Sb2TeS2 (Pnma, #62) (carriers: electrons) was studied in HSE06 with spin-orbit coupling where it matters, at 300 K, where its m*_DOS,e (HSE06) equals 0.93 m₀. Within HSE06 with spin-orbit coupling where it matters, at 300 K, In2Mg2SeS4 (P-3m1, #164) is found to have a m*_DOS,e (HSE06) of 0.21 m₀. Within HSE06 with spin-orbit coupling where it matters, at 300 K, InGeSe (R-3m, #166) is found to have a m*_DOS,e (HSE06) of 0.08 m₀. bismuth telluride (Bi2Te3) (R-3m, #166) was studied in HSE06 with spin-orbit coupling where it matters, at 300 K, where its m*_DOS,e (HSE06) equals 0.50 m₀. Within HSE06 with spin-orbit coupling where it matters, at 300 K, HfSe2S (P21/m, #11) (carriers: both) is found to have a m*_DOS,e (HSE06) of 1.00 m₀ and a HSE06 density-of-states hole mass mdh of 2.79 m₀. Al4ZnP4S (R3m, #160) was studied in HSE06 with spin-orbit coupling where it matters, at 300 K, where its m*_DOS,e (HSE06) equals 0.85 m₀. strontium selenide (SrSe2) (P63/mmc, #194) was studied in HSE06 with spin-orbit coupling where it matters, at 300 K, where its m*_DOS,e (HSE06) equals 0.75 m₀. ZrSe2S (P21/m, #11) (carriers: electrons) was studied in HSE06 with spin-orbit coupling where it matters, at 300 K, where its m*_DOS,e (HSE06) equals 0.93 m₀. GaBeAsTe (P3m1, #156) (carriers: electrons) was studied in HSE06 with spin-orbit coupling where it matters, at 300 K, where its m*_DOS,e (HSE06) equals 0.24 m₀. Within HSE06 with spin-orbit coupling where it matters, at 300 K, 2H-MoSe2 (P63/mmc) is found to have a m*_DOS,e (HSE06) of 1.79 m₀. Within DFT-HSE06, cubic ZnO2 is found to have a m*_DOS,e (HSE06) of 9.66 m₀, an electron complexity factor (HSE06) of 12.6, a HSE06 conduction-band effective mass in the light-mass direction of 1.78 m₀, a HSE06 electron effective mass along the heaviest direction of 1.78 m₀, a smallest HSE06 direct gap between the first and second conduction bands near the band edge of 0.50 eV and an assured Fermi surface complexity factor for electrons from HSE06 of 12.6. Sb2SeS2 (Pnma, #62) (carriers: electrons) was studied in HSE06 with spin-orbit coupling where it matters, at 300 K, where its m*_DOS,e (HSE06) equals 1.51 m₀. ScAsSe3 (P63/m) (carriers: electrons) was studied in HSE06 with spin-orbit coupling where it matters, at 300 K, where its m*_DOS,e (HSE06) equals 1.80 m₀. InSbS3 (Pnma) (carriers: electrons) was studied in HSE06 with spin-orbit coupling where it matters, at 300 K, where its m*_DOS,e (HSE06) equals 0.86 m₀. sodium bismuth selenide (NaBiSe2) (R-3m, #166) was studied in HSE06 with spin-orbit coupling where it matters, at 300 K, where its m*_DOS,e (HSE06) equals 0.29 m₀. GeSiAs (R-3m, #166) was studied in HSE06 with spin-orbit coupling where it matters, at 300 K, where its m*_DOS,e (HSE06) equals 1.10 m₀. orthorhombic GeS (Pnma) (carriers: electrons) was studied in HSE06 with spin-orbit coupling where it matters, at 300 K, where its m*_DOS,e (HSE06) equals 0.20 m₀. Ba3MgCd5As6 (I-4m2) (carriers: both) was studied in HSE06 with spin-orbit coupling where it matters, at 300 K, where its m*_DOS,e (HSE06) equals 0.48 m₀ and its HSE06 density-of-states hole mass mdh equals 0.44 m₀. strontium cadmium oxide (SrCdO2) (R-3m, #166) was studied in HSE06 with spin-orbit coupling where it matters, at 300 K, where its m*_DOS,e (HSE06) equals 0.29 m₀. anatase (TiO2) was studied in HSE06 with spin-orbit coupling where it matters, at 300 K, where its m*_DOS,e (HSE06) equals 0.88 m₀. magnesium titanium sulfide (Mg2TiS4) (Cmmm, #65) was studied in HSE06 with spin-orbit coupling where it matters, at 300 K, where its m*_DOS,e (HSE06) equals 0.96 m₀. Within HSE06 with spin-orbit coupling where it matters, at 300 K, GeAsSe (Pnna) (carriers: electrons) is found to have a m*_DOS,e (HSE06) of 1.27 m₀. Within HSE06 with spin-orbit coupling where it matters, at 300 K, Ga2HgSi6Se2 (P-3m1, #164) is found to have a m*_DOS,e (HSE06) of 1.89 m₀. PtGeS (P213, #198) was studied in HSE06 with spin-orbit coupling where it matters, at 300 K, where its m*_DOS,e (HSE06) equals 4.66 m₀.